DFT results

formula	space group	theory	room-temperature resistivity [μΩ cm]	experiment
hexagonal YCu2Si	P63/mmc	DFT (PBEsol)	28.0	-
CuAl2	Cmcm	DFT (PBEsol)	5.7	CuAl2 (body-centered tetragonal, I4/mcm): resistivity = 8 μΩ cm